Computed values

Calculations on SrZrFe4Ge4 in C2/m with DFT-PBEsol yield a mean distance from the Zr site to its 16 nearest neighbours of 3.104 Å.